Within r²SCAN, Zr$_{16}$N$_{15}$ (space group Im-3m) is found to have a ΔH$_{f}$ of -1.89 eV atom⁻¹.
CuFeInO$_{4}$ (space group Cm) was studied in r2SCAN+U, where its ΔH$_{f}$ equals -1.49 eV atom⁻¹.
Within r2SCAN+U+rVV10, Fe$_{7}$Te$_{2}$I$_{10}$ (space group C2/m) is found to have a ΔH$_{f}$ of -0.25 eV atom⁻¹.
Within r²SCAN, Cu$_{2}$Ru$_{2}$O$_{5}$ (space group P4/mmm) is found to have a ΔH$_{f}$ of -0.65 eV atom⁻¹.
MnTe2 (space group P-3m1) was studied in r²SCAN, where its ΔH$_{f}$ equals -0.40 eV atom⁻¹. As measured, MnTe2 (cubic, Pa-3) has a formation enthalpy of -123.4 kJ/mol, or -0.4263 eV/atom (298 K).
Hf$_{3}$Mn$_{3}$C (space group Fd-3m) was studied in r²SCAN, where its ΔH$_{f}$ equals -0.40 eV atom⁻¹.
TcBO4 (space group I41/amd) was studied in r²SCAN, where its ΔH$_{f}$ equals -1.71 eV atom⁻¹.
α-MnS (space group Fm-3m) was studied in r2SCAN+rVV10, where its ΔH$_{f}$ equals -1.09 eV atom⁻¹. Measurements on it find a formation enthalpy of -207.1 kJ/mol (298 K, HF solution calorimetry).